Compound, Case, Method, Remark, Result
bare Pd(111) surface, "ordered monolayer of the amine C4H11N (R-NH2 → RNH2*, R = butyl), grafting density 4.36 molecules/nm², 2 per simulation cell", r²SCAN+rVV10 on rev-vdW-DF2 geometries, this kind of calculation missed its lab check; r2SCAN+rVV10's magnetism here may be an artefact; such changes were mostly too negative, coating-induced work function change -2.94 eV
bare (110) surface of NiAl, "ordered monolayer of the alcohol C8H18O (R-OH → RO* + ½ H2, R = octyl), grafting density 4.33 molecules/nm², 1 per simulation cell", optB88-vdW on rev-vdW-DF2 geometries, this kind of calculation missed its lab check; such changes were mostly too negative; noisy by about 0.05 eV, coating-induced work function change -1.90 eV
bare Ir(111) surface, "ordered monolayer of the thiol C2H6S (R-SH → RS* + ½ H2, R = ethyl), grafting density 4.49 molecules/nm², 2 per simulation cell", rev-vdW-DF2, this kind of calculation missed its lab check; such changes were mostly too negative, coating-induced work function change -2.12 eV
"bare θ-TaN(0001), ending in Ta", "ordered monolayer of the carboxylic acid C19H38O2 (R-COOH → RCOO* + ½ H2, R = octadecyl), 4.48 molecules per nm², 1 per cell", optB88-vdW on rev-vdW-DF2 geometries, "this kind of calculation missed its lab check; such changes were mostly too negative; noisy by about 0.05 eV; a carboxylate has bent over, and binds through its carbon too", coating-induced work function change -2.30 eV
clean wurtzite ZnO(101̄0), "ordered monolayer of the amine C12H27N (R-NH2 → RNH2*, R = dodecyl), grafting density 2.98 molecules/nm², 1 per simulation cell", rev-vdW-DF2, this kind of calculation missed its lab check; such changes were mostly too negative, "ΔΦ (vacuum level shift, no band bending) -2.04 eV"
bare AlN(10-10), "ordered monolayer of the sulfonic acid C6H6O3S (R-SO3H → RSO3* + H*, R = phenyl, H* on a surface anion), 4.32 molecules per nm², 2 per cell", r²SCAN+rVV10 on rev-vdW-DF2 geometries, this kind of calculation missed its lab check; such changes were mostly too negative, "ΔΦ (vacuum level shift, no band bending) -1.40 eV"
bare Cu(100), "ordered monolayer of the sulfonic acid C4H10O3S (R-SO3H → RSO3* + ½ H2, R = butyl), 4.51 molecules per nm², 2 per cell", rev-vdW-DF2, this kind of calculation missed its lab check; such changes were mostly too negative, coating-induced work function change -1.21 eV
"bare tetragonal SrTiO3(001), SrO-ended", "ordered monolayer of the thiol C8H18S (R-SH → RS* + H*, R = octyl, H* on a surface anion), grafting density 4.95 molecules/nm², 3 per simulation cell", BEEF-vdW on rev-vdW-DF2 geometries, "this kind of calculation missed its lab check; such changes were mostly too negative; protons moved, so the layer isn't quite the equation's product", "ΔΦ (vacuum level shift, no band bending) 2.01 eV"
bare Rh(111) surface, "ordered monolayer of the phosphonic acid C7H9O3P (R-PO(OH)2 → RPO3H* + ½ H2, R = benzyl), grafting density 4.02 molecules/nm², 2 per simulation cell", optB88-vdW on rev-vdW-DF2 geometries, this kind of calculation missed its lab check; such changes were mostly too negative; noisy by about 0.05 eV, coating-induced work function change -1.63 eV
bare (110) surface of RuAl, "ordered monolayer of the sulfonic acid C10H5F17O3S (R-SO3H → RSO3* + ½ H2, R = 1H,1H,2H,2H-perfluorodecyl), grafting density 2.66 molecules/nm², 1 per simulation cell", rev-vdW-DF2, this kind of calculation missed its lab check; r2SCAN+rVV10's magnetism here may be an artefact; such changes were mostly too negative, coating-induced work function change -0.39 eV